Computed values

Compound  Symmetry  Case  Method  Remark  Result
BPSG with an atomic ratio B:P:Si = 3:2:14 (modeled as Si28B6P4O75)  -  reaction B-O + H2 → B-H + H-O of one molecule with one B-O bond, at one 1.35 Å bond picked as typical, with the attacked B bonded to 3 O, and the leaving O to 1 B and 1 Si at an angle of 142° to the bond, in the product  r2SCAN+rVV10  the glass is a bond-switching model  B···O separation of the attacked centre and the leaving atom 2.32 Å; B–H attack distance (target atom to the attacking atom of the molecule) 1.19 Å; distance between the molecule's attacking and transferred hydrogen atoms 3.20 Å; distance between the leaving-group oxygen and the transferring hydrogen 0.97 Å
CaCu5-type SrPt5  -  r2SCAN structure  r2SCAN + Boltzmann transport with a constant mean free path  not checked against measurements  [ρ(B) − ρ(0)]/ρ(0) (orbital, B ⊥ J, mean of three axes, Bλ = 100 T nm) 2.5 %; [ρ(B) − ρ(0)]/ρ(0) (orbital, B ⊥ J, mean of three axes, Bλ = 1000 T nm) 51 %; longitudinal orbital magnetoresistance Δρ/ρ at Bℓ = 100 T nm, averaged over three axes 0.99 %; longitudinal orbital magnetoresistance Δρ/ρ at Bℓ = 1000 T nm, averaged over three axes 12 %
reduced-density amorphous InGaZnO4 (ρ = 4.75 g cm⁻³)  -  O atom (neighbours Ga at 1.83 Å (which has 4 O), Zn at 1.94 Å (4 O), In at 2.06 Å (4 O); 2.85 Å from the defect) at an O vacancy (charge +1; the missing O was bonded to 1 In, 1 Ga and 1 Zn; nearest metals In at 1.7 Å, Zn at 1.9 Å, Ga at 2.7 Å, Zn at 2.9 Å and Zn at 3.6 Å)  LAK on r2SCAN geometries  not checked against measurements; a learned potential made the glass; this form is never the stable one in HSE06  isotropic ¹⁷O hyperfine constant a_iso -47.1 MHz; ¹⁷O HFC tensor principal value of least magnitude -39.0 MHz; principal value of A(¹⁷O) with the second-largest magnitude -39.3 MHz; oxygen-17 principal hyperfine parameter A of largest magnitude -63.1 MHz
bond scission of adsorbed IrCl(CO)3 that gives Ir(CO)3* and Cl* on iridium (111)  -  -  optB88-vdW//rev-vdW-DF2  this method puts whole depositions too far uphill  reaction energy with each species adsorbed separately -0.15 eV
first TS in the aqueous-phase, NH3-promoted hydrolysis of the Si-O bond of SiO2 modeled as the cluster Si(OH)3-OSiH3  -  3 further explicit waters, etchant at 1 mol/L, associative path; at this point: Si-O forms and H transfer  B3LYP-D4/C-PCM  -  Si(central)–O(leaving) bond length 1.684 Å; abs(ν_imag) 556 1/cm; length of the partially formed Si-O bond 2.081 Å; angle of the bond being formed to the leaving-group bond 178 °
amorphous SiO2 surface with an OH density of 4.1 nm⁻²  -  inhibitor layer of pyridine (bound by pyridine → pyridine*), 1.45 nm² cell  rev-vdW-DF2//r2SCAN+rVV10  r2SCAN+rVV10 missed its lab check on layers' densities and losses; one more molecule would fit; one patch of a glass that a learned potential made; the slab has a lower form; this layer may not form  coverage-dependent reaction energy per added molecule (1.4 to 2.1 molecules per nm²) -0.70 eV; coverage-dependent reaction energy per added molecule (2.1 to 2.8 molecules per nm²) -0.62 eV
(Y, V) co-doped TiO2 in the α-PbO2 structure (1 Y and 1 V on Ti sites per 8 f.u.)  -  lowest arrangement found, stress-free  PBEsol  the same calculation in r2SCAN+rVV10 missed its lab check; functionals give different forms of the rutile cell; the α-PbO2-type cell is partly reconstructed; these methods wrongly put other TiO2 phases below rutile; the α-PbO2-type cell's phonons weren't tested  ΔE_tot w.r.t. the rutile-type phase -54.8 meV per formula unit
zinc-blende GaAs  F-43m  Si on Ga's site next to a vacancy of As, net spin 1 μB at charge +1 and 0 μB at charge 0  HISS  one charge is never the lowest (negative U); such values missed their lab check  Franck–Condon energy EFC in final charge state +1, from the ground-state geometry of initial charge state 0 0.32 eV; electron–phonon coupling strength (Huang–Rhys factor) in charge state +1, from the geometry of charge state 0 18; effective vibrational quantum ħΩ at charge +1 along the generalized coordinate Q between charge states +1 and 0 17 meV; Franck–Condon energy EFC in final charge state 0, from the ground-state geometry of initial charge state +1 0.40 eV; electron–phonon coupling strength (Huang–Rhys factor) in charge state 0, from the geometry of charge state +1 19; effective vibrational quantum ħΩ at charge 0 along the generalized coordinate Q between charge states +1 and 0 21 meV
the reaction Ru(dmbd)(CO)3* → Ru(dmbd)(CO)2* + CO* on Ru(0001) precovered with 7.5 H per nm²  -  1.59 nm² cell, dmbd: 2,3-dimethylbutadiene  RPBE//rev-vdW-DF2  a ligand is bound by another atom than usual  transition-state energy relative to the adsorbed reactant 0.02 eV
strontium palladium boride (SrPd4B)  Pnma  r2SCAN structure, axes b < a < c  PBEsol  -  Fermi velocity averaged over the Fermi surface 4.90 ×10⁵ m/s
single Cs atom on S-deficient freestanding monolayer 1T-PtS2, one S atom removed from the top surface  -  where it lands from above  r2SCAN+rVV10  -  Bader charge of Cs 0.88 e; Hirshfeld magnetic moment of Cs 0.01 Bohr magnetons; total spin moment of the cell 1 Bohr magnetons; minimum Cs–Pt separation 3.72 Å
amorphous Al2O3 surface with an OH density of 7.2 nm⁻²  -  reaction OH* + benzotriazole → C6H4N3* + H2O, 1.11 nm² cell, gas at 10 Pa  transition-state theory on HSE06-D3(BJ)//r2SCAN+rVV10  r2SCAN+rVV10 missed its lab check on sticking probabilities; a higher saddle may lie on the way; one patch of a glass that a learned potential made; other bonds change too; the slab has a lower form  log10 of the back-reaction rate constant in s⁻¹ at 250 °C 12.8; lg of the reactive collision probability at the surface at 250 °C 0.0